Calculated properties

HSE06 (relaxed in HSE06) predicts that a water interstitial (H2O or 2 OH) in a-InGaZnO$_4$ (quench rate 270 K ps⁻¹) (Fermi level at the conduction band minimum, against water vapour) (remark: a learned potential made the glass; not checked against measurements, and a related check on crystals missed; without dispersion) has a standard deviation over sites beside voids of the formation energy (charge 0, as two hydroxyls) of 0.25 eV and a standard deviation over sites beside voids of the formation energy (charge 0, as a whole molecule) of 0.25 eV.